First-principles data

Calculations on hcp Rh (space group P6$_{3}$/mmc, No. 194) with DFT (PBEsol) yield a density of states within about 0.2 eV of the Fermi level of 1.620 states/eV per atom.